First-principles data

According to HSE06, TiVC in I-42d has a density of states within about 0.4 eV of the Fermi level of 0.368 states/eV per atom.
At the PET-MAD-S 1.6 (machine-learned potential) level, TlPF6 in R-3m (remark: without LO-TO splitting) shows a highest zone-center phonon of 793 cm⁻¹.